Computed values

compound & space group & system & method & remark & surface energy γ [J/m2] & experiment \\
\hline
CuZnAl4 & I422 & (100) surface, 6.2 Å film & AM05 & - & 1.30 & - \\
(111) fcc Pd surface & - & 11.4 Å thick film & DFT-PBEsol & doubtful: it includes the strain energy of another functional's geometry & 1.68 & Pd (fcc, Fm-3m): mean surface energy 2.1 J/m² \\
(100) ScIn$_2$N$_3$ surface & Cmc2$_1$, No. 36 & 16.0 Å thick film & DFT-r2SCAN & - & 1.54 & - \\
TiNiSi2 & Pmn21 & (100) surface, 3.8 Å film & r2SCAN+rVV10 & doubtful: it includes the strain energy of another functional's geometry & 1.79 & - \\
(11-20) EuGaAl$_2$As surface & P3m1, No. 156 & 6.3 Å thick film & MACE-MPA-0 (machine-learned potential) & - & 0.66 & - \\
ZrTiSi4 & Amm2 & (010) surface, 9.0 Å film & DFT-PBEsol & - & 2.14 & - \\
(10-10) wurtzite AlAs surface & - & 3.5 Å thick film & r2SCAN+D3(BJ) & doubtful: it includes the strain energy of another functional's geometry & 0.72 & - \\
(11-20) ordered Mg$_{0.75}$Zn$_{0.25}$O surface & R-3m, No. 166 & 6.0 Å thick film & MACE-MPA-0 (machine-learned potential) & - & 1.83 & - \\